DFT results

| compound | space group | case | theory | remark | result | experiment |
|---|---|---|---|---|---|---|
| RuAl2 | Fddd | -3% biaxial strain in the (001) plane, other dimensions held | PBEsol | without LO-TO splitting | highest zone-center phonon 499 cm-1 | - |
| CsRb2MgBr5 | Immm | +0.75% biaxial strain in the (100) plane | r²SCAN | - | lowest optical phonon at the zone centre (negative if imaginary) 38.70 cm⁻¹; mean electronic relative permittivity 2.639; long-wavelength refractive index (mean over directions) 1.625 | - |
| 1T-titanium(IV) telluride | P-3m1, trigonal | +3% shear deformation between [1-100] and [11-20] | HSE06+D3(BJ) | - | density of states within about 0.2 eV of the Fermi level 0.319 states/eV per atom; mean Fermi velocity 5.411 10⁵ m/s; energy relative to the unstrained cell 2.896 meV/atom; shear stress 1.237 GPa | - |
| Zn2STe | R3m | - | Stillinger-Weber (force field) | - | lowest optical phonon at the zone centre (negative if imaginary) 49.31 cm⁻¹ | - |
| RuV2 | P-3m1, trigonal | - | r²SCAN | - | density of states within about 0.2 eV of the Fermi level 0.521 states/eV per atom; Drude plasma energy (mean over directions) 4.664 eV; Drude plasma energy (in the basal plane) 4.519 eV; Drude plasma energy (along c) 4.940 eV; resistivity times mean free path, ρλ (mean over directions) 12.15 10⁻¹⁶ Ω m²; resistivity times mean free path, ρλ (in the basal plane) 12.95 10⁻¹⁶ Ω m² | - |
| Ag3InAu4Sr4 | P1, triclinic | - | PBEsol | - | density of states within about 0.4 eV of the Fermi level 0.457 states/eV per atom; shear modulus (Hill average) 19.14 GPa; Young's modulus (Hill average) 51.80 GPa; highest zone-centre vibration of the computed cell 150.0 cm⁻¹; energy of mixing from SrAuAg and SrAuIn in the C2/m structure 10.29 meV/atom; Poisson's ratio (Hill average) 0.353 | - |
| AsNO | Cc, monoclinic | - | HSE06 | - | theoretical band gap 4.22 eV | - |
| arsenic(V) sulfide | Fdd2, orthorhombic | - | PET-MAD-S 1.6 (machine-learned potential) | - | formation energy -0.10 eV/atom | As2S5 (amorphous): formation enthalpy -146 kJ/mol (298.15 K) |
| HfSeH2 | R-3m, rhombohedral | (0001) in-plane biaxial strain of -2% | optB88-vdW | - | theoretical band gap 0.46 eV | - |
| Cu2TlAlS3Se | P1 | - | r2SCAN+D3(BJ)+SOC | - | volume 20.6 Å³/atom | - |
| Mo5Ta2 | I4/mmm, tetragonal | - | LAK | - | density of states within about 0.2 eV of the Fermi level 0.501 states/eV per atom | - |
| CaAg5Mg | I-4m2 | - | r²SCAN | - | resistivity from phonons at 300 K (in the basal plane) 7.365 μΩ cm; resistivity from phonons at 300 K (along c) 7.293 μΩ cm; electron-phonon coupling constant λ 0.220; electrons' mean free path at 300 K 19.54 nm | - |